Simulation summary

When a Si_i center in beta-Si3N4 (total magnetic moment 0 μB for q = 0 and 1 μB for q = -1) is calculated with r2SCAN + one-dimensional multiphonon theory with HSE06 coupling (remark: the spin is unsure; a lower electronic state was found; one vibration describes it poorly; from an extrapolated curve; near or past the s-wave limit, so it only shows fast capture; depends on where the coupling is taken; such values missed their lab check badly, and real capture can be far faster), the direct MPE electron capture cross section at room temperature (initial charge 0) is 4.5e-13 cm².
When Cu on Hf's site in monoclinic HfO2 (P21/c) (net spin 1 μB at charge 0 and 2 μB at charge -1, in a metastable form at charge 0) is calculated with DD-r2SCAN + one-dimensional multiphonon theory with HSE06 coupling (remark: the same atoms are lower as another defect; may be a broken-symmetry spin state; the spin is unsure; the host also self-traps holes; from an extrapolated curve; other routes probably dominate; such values missed their lab check badly, and real capture can be far faster), the direct nonradiative multiphonon hole capture cross section at room temperature, initial charge state -1 is 2.9e-15 cm².
When the S_Si–V_Si pair in diamond cubic Si (total magnetic moment 0 μB for q = 0 and 1 μB for q = -1) is calculated with HSE06 + one-dimensional multiphonon theory (remark: the spin is unsure; the carrier changes its orbital on the way; such values missed their lab check badly, and real capture can be far faster), the direct MPE electron capture cross section at room temperature (initial charge 0) is 3.6e-15 cm², the direct MPE electron capture cross section at 150 K (initial charge 0) is 4.1e-15 cm², the direct MPE electron capture cross section at 450 K (initial charge 0) is 2.9e-15 cm², the electron trapping coefficient at room temperature via direct multiphonon emission, trap charge state 0 prior to capture is 7.5e-08 cm³/s and the local Arrhenius activation energy of the electron-capture cross-section σn at about 300 K, trap charge 0 before capture is -0.01 eV.
We ran HSE06 + one-dimensional multiphonon theory on the B_Si–V_O pair in α-quartz SiO2 (P3221, No. 154) (total spin moment of 0 μB in the +1 charge state and 1 μB in the 0 charge state, with a metastable structure in the 0 charge state) (remark: one vibration describes it poorly; from an extrapolated curve; near or past the s-wave limit, so it only shows fast capture; such values missed their lab check badly, and real capture can be far faster) and found that its direct MPE electron capture cross section at room temperature (initial charge +1) is 6.9e-14 cm², its direct MPE electron capture cross section at 150 K (initial charge +1) is 5.9e-14 cm², its direct MPE electron capture cross section at 450 K (initial charge +1) is 7.3e-14 cm², its electron trapping coefficient at room temperature via direct multiphonon emission, trap charge state +1 prior to capture is 1.1e-06 cm³/s and its local Arrhenius activation energy of the electron-capture cross-section σn at about 300 K, trap charge +1 before capture is 0.01 eV.
We ran r2SCAN + one-dimensional multiphonon theory with HSE06 coupling on the Cd_Ga–Si_Ga pair in wurtzite GaN (P63mc, No. 186) (total magnetic moment 1 μB for q = +1 and 0 μB for q = 0) (remark: one charge would lose its carrier to a band; depends on the cell's size; such values missed their lab check badly, and real capture can be far faster) and found that its direct nonradiative multiphonon hole capture cross section at room temperature, initial charge state 0 is 5.2e-19 cm².
We ran HISS + one-dimensional multiphonon theory with HSE06 coupling on interstitial Pt in 4H-SiC (P63mc) (net spin 1 μB at charge -1 and 0 μB at charge -2) (remark: such values missed their lab check badly, and real capture can be far faster) and found that its direct MPE electron capture cross section at room temperature (initial charge -1) is 4e-17 cm².
When the V_Zn–H_i pair in monoclinic InGaZnO4 (P2/m, No. 10) (cation-ordered structure, total magnetic moment 1 μB for q = +2 and 0 μB for q = +1) is calculated with HSE06 + one-dimensional multiphonon theory (remark: depends on where the coupling is taken; such values missed their lab check badly, and real capture can be far faster), the direct nonradiative multiphonon hole capture cross section at room temperature, initial charge state +1 is 5.3e-19 cm², the direct nonradiative multiphonon hole capture cross section at T = 150 K, initial charge state +1 is 1.3e-20 cm², the direct nonradiative multiphonon hole capture cross section at T = 450 K, initial charge state +1 is 3.1e-18 cm², the hole capture coefficient Cp at room temperature by direct multiphonon capture, initial charge state +1 is 4.3e-12 cm³/s and the activation energy of the hole capture cross section near 300 K for charge state +1 is 0.13 eV.
We ran DD-r2SCAN + one-dimensional multiphonon theory with HSE06 coupling on a vacancy of Ga in β-Ga2O3 (C2/m) (on the Ga site with 4 O neighbours at a mean 1.84 Å, net spin 1 μB at charge -2 and 0 μB at charge -3, in a metastable form at charge -3) (remark: one charge is never the lowest (negative U); an unsure charge correction; the host also self-traps holes; from an extrapolated curve; other routes probably dominate; near or past the s-wave limit, so it only shows fast capture; such values missed their lab check badly, and real capture can be far faster) and found that its direct nonradiative multiphonon hole capture cross section at room temperature, initial charge state -3 is 6.2e-20 cm².